formula, symmetry, case, functional, remark, result, experimental value
orthorhombic TiMo, Pmmn, "(100) face, 4.4 Å film", r2SCAN meta-GGA, -, density of states within about 0.2 eV of the Fermi level 1.328 states/eV per atom, -
In3Ga2P2As3, Cm, "(010) surface, 8.2 Å film", DFT-LDA, -, ionization energy 5.19 eV, -
tetragonal Sc2Zr2Ag, I4/mmm, "(110) face, 6.7 Å film", r2SCAN meta-GGA, -, surface energy 1.31 J/m², -
monoclinic NaInP, C2/m, "Ge atom occupying a P lattice site, 1 in 12", r2SCAN meta-GGA, -, substitution energy 1.26 eV, -
In6GaSb7, C2/m, "Sn substituting for In (site 1 of 3), 1 in 18", DFT-LDA, -, density of states within about 0.4 eV of the Fermi level 0.592 states/eV per atom, -
TaSn2S6, C2/m, "sheet, 1 layer", rVV10, -, formation energy -0.60 eV per atom, -
orthorhombic Sc2Mn2PbSi, Imma, -, optB88-vdW, -, magnetic moment 0.89 μB per atom, -
cubic Cs2FeNiC6N6, Fm-3m, -, TASK, -, largest spin moment on one atom 1.711 μB, -
orthorhombic NbMoSSe3, Pmm2, -, r2SCAN meta-GGA, -, density of states within about 0.4 eV of the Fermi level 0.453 states/eV per atom, -
tetragonal BaLaTi2O5, P4/mmm, "neutral interstitial La, 36-atom cell, from the pure elements", DFT (PBEsol), -, formation energy 7.77 eV, -
trigonal CsK2ScP2O8, P-3m1, "Ca atom occupying a K lattice site, 1 in 4", r²SCAN+D3(BJ)-ATM, -, substitution energy 1.21 eV, -
tetragonal Li8N2Te, I41md, "Bi atom occupying a Te lattice site, 1 in 4", HSE06 hybrid DFT, doubtful, net spin moment of the cell 1 μB, -
triclinic TlSbS2, -, "As atom occupying a S lattice site (site 4 of 4), 1 in 16", HSE06 hybrid DFT, -, theoretical widest gap near the Fermi level 0.583 eV; theoretical gap between filled and empty levels 0.269 eV; net spin moment of the cell 1 μB; largest spin moment on one atom 0.304 μB, "undoped TlSbS2 (P-1): band gap = 1.56 eV (300 K, indirect, reflectivity)"
trigonal CsScCdBr6, P312, "Se atom occupying a Br lattice site, 1 in 18", vdW-DF-cx, -, net spin moment of the cell 0.999 μB; largest spin moment on one atom 0.494 μB, -
wolframite-type ScNbO4, P2/c, -, SevenNet-l3i5 (machine-learned potential), -, volume 12.1 Å³ per atom, -
A15 Nb3Si, Pm-3n, "Cu atom occupying a Nb lattice site, 1 in 24", SG4, -, density of states within about 0.4 eV of the Fermi level 0.888 states/eV per atom, -
trigonal Ta2NbWC2, P3m1, "neutral interstitial W, 24-atom cell", r²SCAN+rVV10, -, density of states within about 0.4 eV of the Fermi level 0.395 states/eV per atom, -
monoclinic Co3CuAl4, P2/m, "(110) face, 4.6 Å film", PBEsol+SOC, -, work function 4.56 eV, -
tetragonal CdAs2, I4122, "vanadium atom occupying a Cd lattice site, 1 in 16", r2SCAN meta-GGA, -, lattice constant a 8.053 Å; lattice constant c 4.676 Å; mean distance from the doped site to its 4 nearest neighbours 2.631 Å; change in volume per atom -0.646 %, -
CdI2-type ZrTe2, -, "Mo atom occupying a Zr lattice site, 1 in 9", rVV10, -, lattice constant a 3.982 Å; lattice constant c 6.748 Å; mean distance from the doped site to its 6 nearest neighbours 2.863 Å; change in volume per atom -1.557 %, -
rhombohedral MnPdTe2, R3m, "freestanding sheet, 1 layer", DFT-LDA, doubtful: it includes the strain energy of another functional's geometry, formation energy 0.12 eV per atom, -
Sr2CuNi3Sb4, C222, "Co substituting for Ni (5-fold site), 1 in 9", DFT (PBEsol), -, density of states within about 0.4 eV of the Fermi level 0.511 states/eV per atom, -
monoclinic Ca2AgBiSe4, P2/m, "neutral Ca-site vacancy (site 2 of 2), 32-atom cell", HSE06 hybrid DFT, "doubtful: the moment doesn't fit the electron count, so bands are partly filled on this k-mesh", theoretical widest gap near the Fermi level 0.960 eV; theoretical gap between filled and empty levels 0.000 eV; net spin moment of the cell 1 μB; largest spin moment on one atom 0.105 μB, -
orthorhombic Sr3Sn2O7, Cmcm, "S atom occupying an O lattice site (site 2 of 4), 1 in 14", DD-RSH-CAM, -, theoretical widest gap near the Fermi level 3.821 eV; theoretical gap between filled and empty levels 3.821 eV, -